formula & space group & case & functional & remark & result \\
\hline
ordered Hf$_{0.75}$Zr$_{0.25}$N(100) surface & #44 & 4.7 Å film & LDA & - & electronic density of states near the Fermi level (within about 0.2 eV) 0.623 states/eV per atom \\
rock-salt CrN(110) surface & #225 & 8.6 Å film & revPBE & not the ground state; doubtful: the cells may be in different spin or electronic states, so their differences needn't come from the stated change & electronic density of states near the Fermi level (within about 0.2 eV) 0.848 states/eV per atom; spin polarization near E$_{F}$ 10.17 %; highest spin moment of any atom 1.792 μ_B \\
B33 NiZr & #63 & - & PBEsol & - & electronic density of states near the Fermi level (within about 0.2 eV) 0.704 states/eV per atom; mean Fermi speed 3.106 10⁵ m/s \\
ordered Hf$_{0.5}$Ti$_{0.5}$GeSi(110) surface & #22 & 4.4 Å film & PBE & - & electronic density of states near the Fermi level (within about 0.2 eV) 0.606 states/eV per atom \\
BaGeIn$_{2}$Si(100) surface & #107 & 9.2 Å film & PBEsol & - & electronic density of states near the Fermi level (within about 0.2 eV) 0.500 states/eV per atom \\
CGeSi & #156 & - & PBE & - & electronic density of states near the Fermi level (within about 0.2 eV) 0.179 states/eV per atom \\
Nb2GeSe & Imm2 & - & PBE & doubtful & electronic density of states near the Fermi level (within about 0.2 eV) 0.202 states/eV per atom \\
HfZrC2 & P4/mmm & (110) surface, 4.7 Å film & PBE & doubtful & electronic density of states near the Fermi level (within about 0.2 eV) 0.080 states/eV per atom \\
CrSi$_{4}$W(100) surface & #12 & 15.3 Å film & LDA & doubtful & electronic density of states near the Fermi level (within about 0.2 eV) 0.435 states/eV per atom \\
C$_{2}$CrMo(10$\bar{1}$0) surface & #164 & 4.9 Å film & PBEsol & doubtful & electronic density of states near the Fermi level (within about 0.2 eV) 0.862 states/eV per atom \\
AgGeTi & - & (10$\bar{1}$0)-oriented film, about 12 Å thick (on the ordered crystal's own axes) & PBE & - & electronic density of states near the Fermi level (within about 0.2 eV) 0.807 states/eV per atom; spin polarization near E$_{F}$ -6.89 %; highest spin moment of any atom 0.612 μ_B \\
CuSe & #59 & 2D slab, 4 layers & PBE+D3(BJ) & - & electronic density of states near the Fermi level (within about 0.2 eV) 0.439 states/eV per atom \\